r²SCAN+rVV10 run on YBi2O6 (I4/mmm) finished: bulk modulus = 171 GPa
DFT (r2SCAN) run on NiHf(BO3)2 (01-12) (R-3) finished: surface energy = 1.0 J/m2
hybrid DFT (HSE06) run on Bi2In3O4F7 (Aem2) finished: calculated band gap = 3.7 eV
DFT (r2SCAN) run on Dy3ScS6 (Ia-3), carriers: electrons, level: amset, length: 16, thickness: 5, oxide: 1, gates: 2, supply: 0.7, off: -8 finished: subthreshold swing of the n-type transistor = 71 mV per decade, drain-induced barrier lowering of the n-type transistor = 57 mV/V, mobility of electrons along the channel = 51.3 cm²/(V s), rate at which polar phonons scatter the channel's electrons = 54.3 per ps